First-principles data

Calculations on the band of the Si-O stretch of OH bonded to Si (one mode per cell) at the reacting site after the step O-SiMe3* + InMe3 → O-InMe2* + SiMe4 (earlier: SiMe3(NMe2) binds at O-H and loses NMe2 as HNMe2) on hydroxylated α-cristobalite SiO$_{2}$(101) (single silanols, 4.9 OH/nm²) (1.6 nm² cell) with GGA-PBEsol (remark: not checked against measurements; another conformer than in r2SCAN+rVV10; the product may have lower forms) yield an infrared band strength per cell for out-of-plane polarisation of 29 km/mol.